DFT results

## Ga7P6Sb (R3m), neutral P vacancy (VP) (site 6 of 6), 42-atom supercell, referenced to the pure elements
DFT (LDA) results
remark: doubtful: it includes the strain energy of another functional's geometry
defect formation energy: 3.31 eV

## La6P3As2Bi (P-1), neutral interstitial As (As_i), supercell of 36 atoms
DFT (r2SCAN) results
largest shift of a host atom: 3.043 Å

## trigonal potassium hexafluorogermanate
DFT-PBEsol results
energy of formation: -2.78 eV/atom
lab value: formation enthalpy = -2603 kJ/mol (298 K)

## ScZrGa4 (Imm2)
rev-vdW-DF2 results
density of states within about 0.2 eV of the Fermi level: 0.419 states/eV per atom

## Nb (niobium), (001) slab, thickness ~14 Å, Ta replacing the outermost Nb atoms
rMS-RPBEl results
computed band gap: 0.00 eV

## Cu2Sb2Se5 (C2/m)
DFT (r2SCAN) results
computed band gap: 0.00 eV

## MgLaAg2 (P6_3/mmc), Ag-site Cd (CdAg), 1 in every 16 substituted
DFT-PBEsol results
substitution energy: 0.00 eV

## Sr2Pd6CuAg3 (P-6m2)
DFT (r2SCAN) results
density: 8.666 g/cm³
mean distance to the nearest neighbour: 2.754 Å
lattice constant a: 5.515 Å
lattice constant c: 8.735 Å
mean distance from Cu to its 6 nearest neighbours: 2.645 Å
mean distance from Ag to its 6 nearest neighbours: 2.722 Å

## clinopyroxene NaInGe2O6, neutral O vacancy (VO) (3-fold site), supercell of 40 atoms
SCAN+rVV10 results
computed widest gap near the Fermi level: 2.668 eV
computed gap between filled and empty levels: 2.668 eV

## BaSc2S3 (P-3m1), (11-20) surface, 3.8 Å film
r2SCAN+SOC results
surface energy: 0.69 J/m2

## ZnAlAsS (R3m)
DFT-PBEsol results
elastic Debye temperature: 368.1 K

## IrPtPd2Ge4 (Pm)
mBEEF results
remark: doubtful: it includes the strain energy of another functional's geometry
energy of formation: -0.54 eV/atom